First-principles data

Formula, Symmetry, Case, Functional, Result, experiment
LiZr4Se8, R-3m, -, r²SCAN, D_calc 5.11 g cm⁻³; energy above the convex hull of competing phases 0 meV atom⁻¹; E_coh 5.01 eV atom⁻¹; electronic DOS g(E_F) 0.35 per eV per atom, -
GaNiF₆, R3̄, -, r²SCAN, D_calc 4.43 g cm⁻³; energy above the convex hull of competing phases 49 meV atom⁻¹; E_coh 3.97 eV atom⁻¹, -
NbO, Pm3̄m, nonmagnetic calculation, r²SCAN, D_calc 7.23 g cm⁻³; E_coh 6.85 eV atom⁻¹; electronic DOS g(E_F) 0.346 per eV per atom, "NbO (Pm-3m): density = 7.3 g/cm³ (X-ray), cohesive energy = 7.3 eV per atom (heat of atomization of crystalline solid)"
TaZr₂C₂, C2/c, -, GGA-PBEsol, D_calc 8.92 g cm⁻³; energy above the convex hull of competing phases 34 meV atom⁻¹; electronic DOS g(E_F) 0.36 per eV per atom, -
NiAs-type MnSb, P6₃/mmc, -, r²SCAN, D_calc 6.79 g cm⁻³; energy above the convex hull of competing phases -22 meV atom⁻¹; E_coh 3.12 eV atom⁻¹; electronic DOS g(E_F) 0.41 per eV per atom, "density = 6.9 g/cm³ (hexagonal, 298 K)"
SnZrHf₂N, Cmcm, -, r²SCAN, D_calc 10.86 g cm⁻³; energy above the convex hull of competing phases 50 meV atom⁻¹; E_coh 6.37 eV atom⁻¹; electronic DOS g(E_F) 0.46 per eV per atom, -
Sc4C, P-3m1, -, r2SCAN+rVV10, D_calc 3.06 g cm⁻³; energy above the convex hull of competing phases 88 meV atom⁻¹; E_coh 5.18 eV atom⁻¹; electronic DOS g(E_F) 0.58 per eV per atom, -
half-Heusler SnPdZr, -, -, vdW-DF3-opt2, D_calc 8.24 g cm⁻³; energy above the convex hull of competing phases -106 meV atom⁻¹, "density = 8.32 g/cm³ (AgAsMg type, powder, X-ray density)"
ordered Hf₀.₈₇₅Ti₀.₁₂₅O₂, Fm3̄m, -, r2SCAN0, D_calc 10.28 g cm⁻³; energy above the convex hull of competing phases 117 meV atom⁻¹, -
Al₄FeTh₂Ge₂, I4/mmm, -, r²SCAN, D_calc 7.16 g cm⁻³; energy above the convex hull of competing phases 7 meV atom⁻¹; E_coh 4.81 eV atom⁻¹; electronic DOS g(E_F) 0.39 per eV per atom, -
CrIn₃O₆, R3̄, -, r²SCAN, D_calc 6.69 g cm⁻³; energy above the convex hull of competing phases 17 meV atom⁻¹; E_coh 4.74 eV atom⁻¹, -
ZnPt₆Ta, Fm3̄m, -, r²SCAN, D_calc 19.37 g cm⁻³; energy above the convex hull of competing phases 46 meV atom⁻¹; E_coh 6.04 eV atom⁻¹; electronic DOS g(E_F) 0.37 per eV per atom, -
In4Te3, Pnnm, -, r2SCAN+rVV10, D_calc 6.22 g cm⁻³; energy above the convex hull of competing phases -1 meV atom⁻¹; E_coh 2.96 eV atom⁻¹, -
PtGeBi, P2/m, -, r²SCAN, D_calc 11.63 g cm⁻³; energy above the convex hull of competing phases 141 meV atom⁻¹; E_coh 4.14 eV atom⁻¹; electronic DOS g(E_F) 0.41 per eV per atom, -
Ca2Cd2Te3Se, C2, -, r2SCAN+rVV10, D_calc 4.32 g cm⁻³; energy above the convex hull of competing phases 220 meV atom⁻¹; E_coh 3.27 eV atom⁻¹, -
Ta₂SrO₆, Pm3̄, -, r2SCAN+rVV10, D_calc 7.39 g cm⁻³; energy above the convex hull of competing phases 73 meV atom⁻¹; E_coh 7.24 eV atom⁻¹, -
AlNbTiC, P3̄m1, -, r²SCAN, D_calc 5.25 g cm⁻³; energy above the convex hull of competing phases 21 meV atom⁻¹; E_coh 6.28 eV atom⁻¹; electronic DOS g(E_F) 0.26 per eV per atom, -
TaHfCN, P4/mmm, -, r²SCAN, D_calc 14.08 g cm⁻³; E_coh 7.92 eV atom⁻¹; electronic DOS g(E_F) 0.31 per eV per atom, -
ZrSc₅N₄, P3̄m1, -, r²SCAN, D_calc 4.33 g cm⁻³; energy above the convex hull of competing phases 44 meV atom⁻¹; E_coh 6.21 eV atom⁻¹; electronic DOS g(E_F) 0.30 per eV per atom, -
tetradymite Bi₂Te₂S, -, -, r2SCAN+D4, D_calc 7.26 g cm⁻³; energy above the convex hull of competing phases -11 meV atom⁻¹, density = 7.3 g/cm³ (tetradymite)
zircon-type ErAsO₄, -, -, r²SCAN, D_calc 6.64 g cm⁻³; energy above the convex hull of competing phases -286 meV atom⁻¹, -
BN, Fmm2, -, r2SCAN+rVV10, D_calc 2.31 g cm⁻³; energy above the convex hull of competing phases -1246 meV atom⁻¹; E_coh 6.93 eV atom⁻¹, "BN (zincblende, F-43m): density = 3.49 g/cm³ (ceramic, sintered compact), cohesive energy = 6.7 eV per atom"
Pt4Au5, I4/mmm, -, r²SCAN, D_calc 19.80 g cm⁻³; energy above the convex hull of competing phases 56 meV atom⁻¹; E_coh 4.37 eV atom⁻¹; electronic DOS g(E_F) 0.64 per eV per atom, -
AlNaSe₂, I4̄2d, -, r2SCAN+rVV10, D_calc 3.38 g cm⁻³; energy above the convex hull of competing phases -56 meV atom⁻¹; E_coh 3.78 eV atom⁻¹, -